{"formula": "In0.125Ga0.875As0.125Sb0.875–AlAs0.125Sb0.875 heterointerface on GaSb(001)", "xc": "HSE06+SOC", "conduction band lineup (AlAs0.125Sb0.875 measured from In0.125Ga0.875As0.125Sb0.875) [eV]": 0.626, "valence band lineup (In0.125Ga0.875As0.125Sb0.875 measured from AlAs0.125Sb0.875) [eV]": 0.478, "calculated band gap of In0.125Ga0.875As0.125Sb0.875 [eV]": 0.404, "calculated band gap of AlAs0.125Sb0.875 [eV]": 1.51}